Calculated properties

VSiO₄ (I4₁/amd, tetragonal) by r2SCAN meta-GGA => largest site-resolved magnetic moment 0.88 μB, magnetization 0.00 T, FM stabilisation energy against the most favourable competing order -4 meV per magnetic atom
V₂CoSrBa₂F₁₄ (C2/c, monoclinic) by r²SCAN+U => largest site-resolved magnetic moment 2.62 μB, magnetization 0.00 T, FM stabilisation energy against the most favourable competing order -4 meV per magnetic atom